Simulation summary

Q: What does HSE give for an atomically thin sheet of ordered WSe0.5Te1.5 [P2/m, No. 10] (4-layer)?
A: The electron band mass is 0.46 mₑ.

Task: estimate the TASK result for a sheet of Au2BrI [P42cm] (4 layers) (remark: doubtful).
Answer: ionization energy 3.05 eV

Task: estimate the HISS result for the (100) surface of MgSnO2 [Ama2] (14.5 Å film).
Answer: E_vac − E_CBM 1.98 eV

Q: What does HSE give for AuCuSn2 [P-1]?
A: The electronic density of states near the Fermi level (within about 0.4 eV) is 0.315 states/eV per atom.